Computed values

## zinc indium selenide (ZnIn₂Se₄) (#111), under biaxial strain of +2% in the (001) plane, other dimensions fixed
PET-OMat-S (machine-learned potential) results
energy relative to the unstrained cell: 5.156 meV/atom
mean in-plane stress, positive in tension: 1.415 GPa

## AsNY₂ (#123), pressure: 2.5 GPa
MACE-MPA-0 (machine-learned potential) results
remark: without LO-TO splitting
highest zone-center phonon: 288 cm-1

## CO₂Ta₂W (#38), same cell size and shape as Ta₂WCN₂
HSE06 results
theoretical band gap: 0.00 eV

## NbVW₂ (#123)
GGA-PBEsol results
elastic constant C13: 184.0 GPa
elastic constant C33: 401.1 GPa
elastic constant C44: 59.04 GPa
Drude plasma energy (mean over directions): 7.853 eV
Drude plasma energy (in the basal plane): 7.949 eV
Drude plasma energy (along c): 7.658 eV